Simulation summary

Task: estimate the ωB97X-D3(BJ) result for gaseous SrS (name: strontium monosulfide).
Answer: Sr-S internuclear distance 2.403 Å